Computed values

Ga₂AsCl (Pmn2₁)
functional: GGA-PBEsol
hole effective mass mh* harmonically averaged over directions: 0.619 m_0

ordered GaP₀.₄As₀.₆ (Imm2)
functional: LDA
hole effective mass mh* harmonically averaged over directions: 0.119 m_0